* tetragonal BaCu2InSe4 (I-42m): r2SCAN+rVV10 plasma frequency 2.03 eV, rms Fermi velocity 2.69 ×10⁵ m/s, resistivity times mean free path 36.6 ×10⁻¹⁶ Ω m², lowest plasma frequency 1.12 eV, highest plasma frequency 2.36 eV, resistivity times mean free path along best axis 27.8 ×10⁻¹⁶ Ω m²